Simulation summary

With LAK on r²SCAN geometries, we obtain for an O atom (neighbours Ga at 1.86 Å (which has 3 O), Zn at 1.95 Å (4 O), Zn at 1.95 Å (4 O); 3.2 Å from the defect) at an O vacancy (charge +1; the missing O was bonded to 1 In, 1 Ga and 2 Zn; nearest metals Ga at 1.8 Å, Zn at 2.0 Å, In at 2.5 Å, Zn at 2.6 Å and Ga at 3.2 Å) in amorphous multicomponent oxide with In, Ga and Zn cations in a mole ratio of 1:1:4 (remark: not checked against measurements; a learned potential made the glass; this form is never the stable one in HSE06) an isotropic component of the ¹⁷O hyperfine tensor of -46.5 MHz, a ¹⁷O HFC tensor principal value of least magnitude of -34.6 MHz, an intermediate-magnitude principal component of the oxygen-17 hyperfine interaction of -34.9 MHz and a largest-magnitude ¹⁷O A-tensor principal component of -69.9 MHz.
With LAK on r²SCAN geometries, we obtain for an O atom (neighbours Ga at 1.84 Å (which has 3 O), Ga at 1.85 Å (4 O), Zn at 2.05 Å (5 O); 3.24 Å from the defect) at an O vacancy (charge +1; the missing O was bonded to 2 Ga and 1 Zn; nearest metals Ga at 1.8 Å, Zn at 2.0 Å, Ga at 2.7 Å, Ga at 3.2 Å and Ga at 3.7 Å) in amorphous Ga-Zn mixed oxide with a molar Ga-to-Zn ratio of 5:1 (remark: not checked against measurements; a learned potential made the glass; this form is never the stable one in HSE06) an isotropic component of the ¹⁷O hyperfine tensor of -39.8 MHz, a ¹⁷O HFC tensor principal value of least magnitude of -30.9 MHz, an intermediate-magnitude principal component of the oxygen-17 hyperfine interaction of -31.1 MHz and a largest-magnitude ¹⁷O A-tensor principal component of -57.5 MHz.
With LAK on r²SCAN geometries, we obtain for an O atom (neighbours Ga at 1.85 Å (which has 4 O), Ga at 1.89 Å (5 O), Ga at 1.91 Å (3 O); 3.06 Å from the defect) at an O vacancy (charge +1; the missing O was bonded to 3 Ga; nearest metals Ga at 1.8 Å, Ga at 2.1 Å, Ga at 3.0 Å, Ga at 3.2 Å and Ga at 3.3 Å) in Ga2O3 with an amorphous structure (remark: not checked against measurements; a learned potential made the glass; this form is never the stable one in HSE06) an isotropic component of the ¹⁷O hyperfine tensor of -67.4 MHz, a ¹⁷O HFC tensor principal value of least magnitude of -53.7 MHz, an intermediate-magnitude principal component of the oxygen-17 hyperfine interaction of -54.0 MHz and a largest-magnitude ¹⁷O A-tensor principal component of -94.5 MHz.
With r2SCAN meta-GGA, we obtain for an O atom (neighbours Ga at 1.82 Å (which has 4 O), Ga at 1.94 Å (5 O), Ga at 1.95 Å (4 O); 4.22 Å from the defect) at an O vacancy holding one H (charge 0; as H on metal; the missing O was bonded to 1 In and 3 Ga; nearest metals Ga at 1.8 Å, Ga at 2.0 Å, Ga at 2.4 Å, In at 2.5 Å and Ga at 3.3 Å) in amorphous In-Ga-Zn oxide (In:Ga:Zn = 1:4:1) (remark: not checked against measurements; a learned potential made the glass; this form is never the stable one in HSE06) an isotropic component of the ¹⁷O hyperfine tensor of -80.0 MHz, a ¹⁷O HFC tensor principal value of least magnitude of -67.0 MHz, an intermediate-magnitude principal component of the oxygen-17 hyperfine interaction of -68.0 MHz and a largest-magnitude ¹⁷O A-tensor principal component of -104 MHz.
With HSE06 on r²SCAN geometries, we obtain for an O atom (neighbours Ga at 1.88 Å (which has 4 O), Ga at 1.92 Å (5 O), Zn at 2.21 Å (5 O), In at 2.31 Å (5 O); 2.72 Å from the defect) at an O vacancy holding two H (charge +1; as H2; the missing O was bonded to 2 In, 1 Ga and 1 Zn; nearest metals Zn at 2.3 Å, In at 2.3 Å, In at 2.5 Å, Ga at 2.5 Å and In at 3.3 Å) in amorphous In-Ga-Zn oxide (In:Ga:Zn = 1:2:1) (remark: not checked against measurements; a learned potential made the glass; this form is never the stable one in HSE06) an isotropic component of the ¹⁷O hyperfine tensor of -62.2 MHz, a ¹⁷O HFC tensor principal value of least magnitude of -52.5 MHz, an intermediate-magnitude principal component of the oxygen-17 hyperfine interaction of -53.3 MHz and a largest-magnitude ¹⁷O A-tensor principal component of -80.8 MHz.
With r2SCAN meta-GGA, we obtain for an O atom (neighbours Ga at 1.89 Å (which has 4 O), Ga at 1.96 Å (5 O), Ga at 2.07 Å (5 O); 2.37 Å from the defect) at an O vacancy (charge +1; the missing O was bonded to 3 Ga; nearest metals Ga at 1.5 Å, Ga at 1.9 Å, Ga at 2.1 Å, Ga at 3.2 Å and Ga at 3.5 Å) in amorphous In-Ga mixed oxide with a molar In-to-Ga ratio of 1:5 (remark: not checked against measurements; a learned potential made the glass; this form is never the stable one in HSE06) an isotropic component of the ¹⁷O hyperfine tensor of -64.7 MHz, a ¹⁷O HFC tensor principal value of least magnitude of -48.3 MHz, an intermediate-magnitude principal component of the oxygen-17 hyperfine interaction of -48.9 MHz and a largest-magnitude ¹⁷O A-tensor principal component of -96.7 MHz.
With HSE06 on r²SCAN geometries, we obtain for an O atom (neighbours In at 2.13 Å (which has 6 O), In at 2.13 Å (4 O), In at 2.14 Å (6 O), In at 2.31 Å (6 O); 3.58 Å from the defect) at an O vacancy (charge +1; the missing O was bonded to 4 In; nearest metals In at 2.0 Å, In at 2.3 Å, In at 2.4 Å, In at 2.8 Å and Zn at 3.7 Å) in amorphous In-Zn mixed oxide with a molar In-to-Zn ratio of 2:1 (remark: not checked against measurements; a learned potential made the glass; the structure isn't a minimum in HSE06; it may ionize in a larger cell; this form is never the stable one in HSE06) an isotropic component of the ¹⁷O hyperfine tensor of -44.0 MHz, a ¹⁷O HFC tensor principal value of least magnitude of -37.4 MHz, an intermediate-magnitude principal component of the oxygen-17 hyperfine interaction of -37.6 MHz and a largest-magnitude ¹⁷O A-tensor principal component of -57.0 MHz.
Calculations on an O atom (neighbours Zn at 2.02 Å (which has 4 O), In at 2.21 Å (6 O), In at 2.22 Å (6 O), In at 2.22 Å (6 O); 2.7 Å from the defect) at an O vacancy holding two H (charge +1; as two H on metals; the missing O was bonded to 3 In; nearest metals In at 2.1 Å, In at 2.1 Å, In at 2.2 Å, Zn at 3.3 Å and Zn at 3.4 Å) in amorphous In-Zn mixed oxide with a molar In-to-Zn ratio of 5:1 with LAK on r²SCAN geometries (remark: a learned potential made the glass; the structure isn't a minimum in HSE06; this form is never the stable one in HSE06) yield an isotropic component of the ¹⁷O hyperfine tensor of -29.6 MHz, a ¹⁷O HFC tensor principal value of least magnitude of -14.8 MHz, an intermediate-magnitude principal component of the oxygen-17 hyperfine interaction of -15.1 MHz and a largest-magnitude ¹⁷O A-tensor principal component of -58.8 MHz.
With HSE06 on r²SCAN geometries, we obtain for an O atom (neighbours Zn at 1.98 Å (which has 4 O), In at 2.12 Å (6 O), In at 2.14 Å (3 O); 3.44 Å from the defect) at an O vacancy holding one H (charge 0; as H on metal; the missing O was bonded to 2 In and 1 Ga; nearest metals Ga at 1.6 Å, In at 1.8 Å, In at 3.2 Å, Ga at 3.2 Å and Zn at 3.5 Å) in amorphous In-Ga-Zn oxide (In:Ga:Zn = 2:1:2) (remark: not checked against measurements; a learned potential made the glass; this form is never the stable one in HSE06) an isotropic component of the ¹⁷O hyperfine tensor of -39.0 MHz, a ¹⁷O HFC tensor principal value of least magnitude of -23.1 MHz, an intermediate-magnitude principal component of the oxygen-17 hyperfine interaction of -23.6 MHz and a largest-magnitude ¹⁷O A-tensor principal component of -70.3 MHz.
With r2SCAN meta-GGA, we obtain for an O atom (neighbours Ga at 1.79 Å (which has 4 O), Ga at 1.83 Å (3 O), Zn at 2.46 Å (5 O); 3.4 Å from the defect) at an O vacancy (charge +1; the missing O was bonded to 2 Ga and 1 Zn; nearest metals Ga at 1.8 Å, Ga at 1.9 Å, Zn at 2.7 Å, Ga at 3.5 Å and Zn at 3.6 Å) in amorphous multicomponent oxide with In, Ga and Zn cations in a mole ratio of 1:3:2 (remark: not checked against measurements; a learned potential made the glass; this form is never the stable one in HSE06) an isotropic component of the ¹⁷O hyperfine tensor of -19.7 MHz, a ¹⁷O HFC tensor principal value of least magnitude of -7.2 MHz, an intermediate-magnitude principal component of the oxygen-17 hyperfine interaction of -7.6 MHz and a largest-magnitude ¹⁷O A-tensor principal component of -44.3 MHz.
Calculations on an O atom (neighbours Zn at 1.89 Å (which has 4 O), Zn at 2.00 Å (4 O), In at 2.11 Å (4 O), In at 2.35 Å (6 O); 3.77 Å from the defect) at an O vacancy holding one H (charge 0; as H on metal; the missing O was bonded to 2 In and 1 Zn; nearest metals In at 1.8 Å, Zn at 2.0 Å, In at 2.2 Å, In at 3.5 Å and Ga at 3.5 Å) in amorphous In-Ga-Zn oxide (In:Ga:Zn = 4:2:3) with LAK on r²SCAN geometries (remark: not checked against measurements; a learned potential made the glass; it may ionize in a larger cell; this form is never the stable one in HSE06) yield an isotropic component of the ¹⁷O hyperfine tensor of -63.8 MHz, a ¹⁷O HFC tensor principal value of least magnitude of -52.4 MHz, an intermediate-magnitude principal component of the oxygen-17 hyperfine interaction of -52.6 MHz and a largest-magnitude ¹⁷O A-tensor principal component of -86.5 MHz.
With r2SCAN meta-GGA, we obtain for an O atom (neighbours Ga at 1.86 Å (which has 3 O), In at 2.21 Å (6 O), In at 2.21 Å (6 O), In at 2.40 Å (6 O); 3.1 Å from the defect) at an O vacancy (charge +1; the missing O was bonded to 1 In and 2 Ga; nearest metals Ga at 1.7 Å, In at 1.9 Å, Ga at 2.5 Å, Ga at 3.3 Å and In at 3.4 Å) in amorphous In-Ga mixed oxide with a molar In-to-Ga ratio of 1:1 (remark: not checked against measurements; a learned potential made the glass; this form is never the stable one in HSE06) an isotropic component of the ¹⁷O hyperfine tensor of -25.3 MHz, a ¹⁷O HFC tensor principal value of least magnitude of -18.1 MHz, an intermediate-magnitude principal component of the oxygen-17 hyperfine interaction of -18.3 MHz and a largest-magnitude ¹⁷O A-tensor principal component of -39.4 MHz.
With HSE06 on r²SCAN geometries, we obtain for an O atom (neighbours Ga at 2.00 Å (which has 4 O), Ga at 2.01 Å (5 O), In at 2.18 Å (4 O), In at 2.24 Å (4 O); 3.16 Å from the defect) at an O vacancy (charge +1; the missing O was bonded to 2 In and 2 Zn; nearest metals In at 2.2 Å, Zn at 2.4 Å, In at 2.5 Å, Zn at 2.6 Å and Ga at 3.7 Å) in amorphous InGaZnO4 of low density (5.24 g/cm³) (remark: not checked against measurements; a learned potential made the glass; this form is never the stable one in HSE06) an isotropic component of the ¹⁷O hyperfine tensor of -141 MHz, a ¹⁷O HFC tensor principal value of least magnitude of -118 MHz, an intermediate-magnitude principal component of the oxygen-17 hyperfine interaction of -119 MHz and a largest-magnitude ¹⁷O A-tensor principal component of -187 MHz.
With r2SCAN meta-GGA, we obtain for an O atom (neighbours Zn at 1.92 Å (which has 3 O), Zn at 1.93 Å (4 O), Zn at 2.01 Å (4 O), In at 2.13 Å (6 O); 2.42 Å from the defect) with the most spin in its sphere at interstitial H (charge 0; as H on metal; nearest metals Zn at 1.6 Å, Zn at 1.7 Å, Zn at 2.8 Å, In at 2.9 Å and Zn at 3.4 Å) in amorphous In-Zn oxide (In:Zn = 1:3) (remark: a learned potential made the glass; the structure isn't a minimum in HSE06; this form is never the stable one in HSE06) an isotropic component of the ¹⁷O hyperfine tensor of -29.5 MHz, a ¹⁷O HFC tensor principal value of least magnitude of -2.2 MHz, an intermediate-magnitude principal component of the oxygen-17 hyperfine interaction of -2.5 MHz and a largest-magnitude ¹⁷O A-tensor principal component of -83.8 MHz.
With HSE06 on r²SCAN geometries, we obtain for an O atom (neighbours In at 2.15 Å (which has 5 O), In at 2.16 Å (6 O), In at 2.19 Å (4 O), In at 2.34 Å (6 O); 3.18 Å from the defect) at an O vacancy (charge +1; the missing O was bonded to 4 In; nearest metals In at 2.2 Å, In at 2.2 Å, In at 2.3 Å, In at 2.3 Å and In at 3.4 Å) in amorphous In-Ga-Zn oxide (In:Ga:Zn = 10:1:1) (remark: not checked against measurements; a learned potential made the glass; it may ionize in a larger cell; this form is never the stable one in HSE06) an isotropic component of the ¹⁷O hyperfine tensor of -49.4 MHz, a ¹⁷O HFC tensor principal value of least magnitude of -41.4 MHz, an intermediate-magnitude principal component of the oxygen-17 hyperfine interaction of -41.8 MHz and a largest-magnitude ¹⁷O A-tensor principal component of -64.9 MHz.
Calculations on an O atom (neighbours Ga at 1.85 Å (which has 4 O), Zn at 2.00 Å (4 O), In at 2.11 Å (6 O); 2.42 Å from the defect) at interstitial H (charge 0; as H on metal; nearest metals Zn at 1.7 Å, In at 2.2 Å, Zn at 2.6 Å, Ga at 3.0 Å and Ga at 3.2 Å) in amorphous multicomponent oxide with In, Ga and Zn cations in a mole ratio of 5:1:3 with LAK on r²SCAN geometries (remark: a learned potential made the glass; the structure isn't a minimum in HSE06; this form is never the stable one in HSE06) yield an isotropic component of the ¹⁷O hyperfine tensor of -38.9 MHz, a ¹⁷O HFC tensor principal value of least magnitude of -18.3 MHz, an intermediate-magnitude principal component of the oxygen-17 hyperfine interaction of -19.1 MHz and a largest-magnitude ¹⁷O A-tensor principal component of -79.3 MHz.
With HSE06 on r²SCAN geometries, we obtain for an O atom (neighbours Ga at 1.94 Å (which has 4 O), Zn at 1.99 Å (4 O), Zn at 2.00 Å (4 O), Zn at 2.10 Å (4 O); 2.54 Å from the defect) at interstitial H (charge 0; as H on metal; nearest metals Ga at 1.8 Å, Zn at 2.6 Å, Zn at 2.7 Å, Ga at 2.7 Å and In at 3.1 Å) in amorphous multicomponent oxide with In, Ga and Zn cations in a mole ratio of 5:1:6 (remark: a learned potential made the glass; this form is never the stable one in HSE06) an isotropic component of the ¹⁷O hyperfine tensor of -30.9 MHz, a ¹⁷O HFC tensor principal value of least magnitude of -20.0 MHz, an intermediate-magnitude principal component of the oxygen-17 hyperfine interaction of -20.0 MHz and a largest-magnitude ¹⁷O A-tensor principal component of -52.7 MHz.
Calculations on an O atom (neighbours Ga at 1.85 Å (which has 4 O), Zn at 1.93 Å (4 O), Zn at 1.98 Å (4 O); H at 2.18 Å; 2.18 Å from the defect) at interstitial H (charge 0; as H on metal; nearest metals Zn at 1.8 Å, Zn at 1.8 Å, Ga at 2.9 Å, Ga at 2.9 Å and Zn at 3.2 Å) in amorphous In-Ga-Zn oxide (In:Ga:Zn = 1:3:6) with r2SCAN meta-GGA (remark: a learned potential made the glass; the structure isn't a minimum in HSE06; this form is never the stable one in HSE06) yield an isotropic component of the ¹⁷O hyperfine tensor of -52.0 MHz, a ¹⁷O HFC tensor principal value of least magnitude of -17.0 MHz, an intermediate-magnitude principal component of the oxygen-17 hyperfine interaction of -17.0 MHz and a largest-magnitude ¹⁷O A-tensor principal component of -121 MHz.
Calculations on an O atom (neighbours Ga at 1.86 Å (which has 4 O), Ga at 1.88 Å (4 O), Ga at 1.89 Å (3 O); 3.09 Å from the defect) at an O vacancy holding one H (charge 0; as H on metal; the missing O was bonded to 3 In and 1 Ga; nearest metals Zn at 1.7 Å, Ga at 1.8 Å, In at 2.5 Å, Zn at 2.9 Å and Zn at 3.5 Å) in amorphous multicomponent oxide with In, Ga and Zn cations in a mole ratio of 3:1:2 with HSE06 on r²SCAN geometries (remark: not checked against measurements; a learned potential made the glass; this form is never the stable one in HSE06) yield an isotropic component of the ¹⁷O hyperfine tensor of -65.5 MHz, a ¹⁷O HFC tensor principal value of least magnitude of -56.3 MHz, an intermediate-magnitude principal component of the oxygen-17 hyperfine interaction of -56.8 MHz and a largest-magnitude ¹⁷O A-tensor principal component of -83.5 MHz.
Calculations on an O atom (neighbours Zn at 2.06 Å (which has 4 O), Zn at 2.15 Å (5 O), In at 2.18 Å (6 O), In at 2.28 Å (5 O); 2.84 Å from the defect) at an O vacancy (charge +1; the missing O was bonded to 2 In and 1 Zn; nearest metals In at 1.9 Å, In at 2.0 Å, Zn at 2.1 Å, Zn at 3.4 Å and Zn at 3.4 Å) in amorphous In-Zn mixed oxide with a molar In-to-Zn ratio of 1:1 with HSE06 on r²SCAN geometries (remark: not checked against measurements; a learned potential made the glass; it may ionize in a larger cell; this form is never the stable one in HSE06) yield an isotropic component of the ¹⁷O hyperfine tensor of -79.0 MHz, a ¹⁷O HFC tensor principal value of least magnitude of -66.0 MHz, an intermediate-magnitude principal component of the oxygen-17 hyperfine interaction of -67.0 MHz and a largest-magnitude ¹⁷O A-tensor principal component of -105 MHz.
Calculations on an O atom (neighbours Ga at 1.81 Å (which has 3 O), Ga at 1.90 Å (5 O), In at 2.28 Å (6 O); 2.92 Å from the defect) at an O vacancy (charge +1; the missing O was bonded to 2 In and 1 Ga; nearest metals Ga at 2.0 Å, In at 2.3 Å, In at 2.4 Å, Ga at 2.9 Å and In at 3.5 Å) in amorphous In-Ga mixed oxide with a molar In-to-Ga ratio of 3:1 with LAK on r²SCAN geometries (remark: not checked against measurements; a learned potential made the glass; it may ionize in a larger cell; this form is never the stable one in HSE06) yield an isotropic component of the ¹⁷O hyperfine tensor of -39.8 MHz, a ¹⁷O HFC tensor principal value of least magnitude of -33.5 MHz, an intermediate-magnitude principal component of the oxygen-17 hyperfine interaction of -33.9 MHz and a largest-magnitude ¹⁷O A-tensor principal component of -51.9 MHz.
Calculations on an O atom (neighbours Ga at 1.89 Å (which has 4 O), Ga at 1.90 Å (3 O), Ga at 2.05 Å (6 O), Ga at 2.34 Å (5 O); 3.51 Å from the defect) at an O vacancy holding one H (charge 0; as H on metal; the missing O was bonded to 3 Ga; nearest metals Ga at 1.6 Å, Ga at 2.1 Å, Ga at 2.1 Å, Zn at 3.4 Å and Ga at 3.5 Å) in amorphous Ga-Zn mixed oxide with a molar Ga-to-Zn ratio of 2:1 with LAK on r²SCAN geometries (remark: not checked against measurements; a learned potential made the glass; this form is never the stable one in HSE06) yield an isotropic component of the ¹⁷O hyperfine tensor of -41.1 MHz, a ¹⁷O HFC tensor principal value of least magnitude of -32.7 MHz, an intermediate-magnitude principal component of the oxygen-17 hyperfine interaction of -32.8 MHz and a largest-magnitude ¹⁷O A-tensor principal component of -57.9 MHz.
With r2SCAN meta-GGA, we obtain for an O atom (neighbours Ga at 1.84 Å (which has 4 O), Ga at 1.86 Å (3 O), Zn at 2.02 Å (4 O); 3.1 Å from the defect) at an O vacancy (charge +1; the missing O was bonded to 2 Ga and 1 Zn; nearest metals Ga at 1.7 Å, Ga at 2.9 Å, Zn at 3.0 Å, Ga at 3.0 Å and Ga at 3.7 Å) in amorphous Ga-Zn oxide (Ga:Zn = 1:1) (remark: not checked against measurements; a learned potential made the glass; this form is never the stable one in HSE06) an isotropic component of the ¹⁷O hyperfine tensor of -74.6 MHz, a ¹⁷O HFC tensor principal value of least magnitude of -63.8 MHz, an intermediate-magnitude principal component of the oxygen-17 hyperfine interaction of -64.2 MHz and a largest-magnitude ¹⁷O A-tensor principal component of -95.8 MHz.
Calculations on an O atom (neighbours Ga at 1.85 Å (which has 4 O), Zn at 2.00 Å (5 O), In at 2.24 Å (5 O); 2.35 Å from the defect) at an O vacancy holding one H (charge 0; as H on metal; the missing O was bonded to 3 In and 1 Ga; nearest metals In at 1.8 Å, In at 1.9 Å, In at 2.5 Å, In at 3.3 Å and In at 3.4 Å) in amorphous In-Ga-Zn oxide (In:Ga:Zn = 4:1:1) with HSE06 on r²SCAN geometries (remark: not checked against measurements; a learned potential made the glass; it may ionize in a larger cell; this form is never the stable one in HSE06) yield an isotropic component of the ¹⁷O hyperfine tensor of -62.1 MHz, a ¹⁷O HFC tensor principal value of least magnitude of -49.9 MHz, an intermediate-magnitude principal component of the oxygen-17 hyperfine interaction of -50.3 MHz and a largest-magnitude ¹⁷O A-tensor principal component of -86.2 MHz.